orthorhombic HgKCl₃ (Pnma, orthorhombic) / r²SCAN+rVV10 / magnetic moment per atom 0.00 μB per atom
BaCaZr2O6 (Imm2) / r²SCAN+rVV10 / heat of formation -3.61 eV per atom
orthorhombic In₄NiSr(112) surface (Cmcm, orthorhombic), NSP calculation / PBEsol / work function 3.78 eV
Zr6MnZn5 (P4/mmm) / r2SCAN / average volume per atom 18.4 A^3/atom
chalcopyrite lithium indium selenide (I4̄2d, tetragonal) / strained cells' stresses (r²SCAN) / longitudinal modulus used as AMSET input 54 GPa
orthorhombic Y₂B₄C(401) surface (Pbam, orthorhombic) / r2SCAN / surface energy 1.79 J m-2
orthorhombic CuGdLiTe₄ (Pmm2, orthorhombic) / r2SCAN / D_calc 6.20 g/cm³ / energy above the convex hull of competing phases 139 meV/atom / E_coh per atom 3.41 eV per atom / D(E_F) 0.28 per eV per atom
tetragonal AuNb(001) surface (P4/nmm, tetragonal) / r2SCAN / work function 4.80 eV